{"formula": "Li7Mn9Rh7O32", "sg": "R3m", "xc": "r2SCAN+U", "modulus of elasticity in shear [GPa]": 64, "Young's modulus (Y) [GPa]": 164}
{"formula": "Co3 Pt7", "sg": "#12", "xc": "DFT (r2SCAN)", "modulus of elasticity in shear [GPa]": 96, "Young's modulus (Y) [GPa]": 255}